Simulation summary

With LDA, we obtain for perovskite BaTiO3 with 1 Ca for Ba and 1 Hf for Ti in 8 formula units (one quasi-random cell, stress-free, space group R3m, pseudocubic axes a ≤ b ≤ c) (remark: not checked against measurements; includes local shifts around the defects) a mean Ti polar displacement along the a axis of 0.089 angstrom, an average Ti polar off-centering along b of 0.089 angstrom and a c component of the average Ti polar displacement of 0.089 angstrom.
With r2SCAN+rVV10, we obtain for TiO2:Sc,Sb (rutile, 1 Sc_Ti + 1 Sb_Ti in 16 f.u.) (lowest-energy supercell configuration found, free of stress, orthorhombic Fmm2, axes of the undistorted rutile cell, a ≤ b) (remark: not checked against measurements; functionals disagree on whether it's polar; its symmetry isn't settled; undoped rutile TiO2 comes out much too soft; includes local shifts around the defects) a mean Ti polar displacement along the a axis of 0.000 angstrom, an average Ti polar off-centering along b of 0.000 angstrom and a c component of the average Ti polar displacement of 0.020 angstrom.
With PBEsol, we obtain for BaTiO3 in the perovskite structure with 3 Nd and 3 Al substituting for Ba and Ti, respectively, per 8 f.u. (space group P1, single quasi-random configuration, relaxed stress-free cell, referred to pseudocubic axes a ≤ b ≤ c) (remark: not checked against measurements; includes local shifts around the defects) a mean Ti polar displacement along the a axis of 0.025 angstrom, an average Ti polar off-centering along b of 0.006 angstrom and a c component of the average Ti polar displacement of 0.044 angstrom.
Calculations on perovskite CaTiO3 with 1 La_Ca and 1 Li_Ca substitutions in 8 formula units (lowest-energy ordering sampled, stress-free Pm structure, pseudocubic axes labeled so that a ≤ b ≤ c) with LDA (remark: not checked against measurements; the perovskite cell's tilts and polarity may come from its cation order; includes local shifts around the defects) yield a mean Ti polar displacement along the a axis of 0.000 angstrom, an average Ti polar off-centering along b of 0.025 angstrom and a c component of the average Ti polar displacement of 0.085 angstrom.